| Formula | Space group | Method | Calculated band gap [eV] |
|---|---|---|---|
| ThRhAs | P-43m, cubic | TM | 0.00 |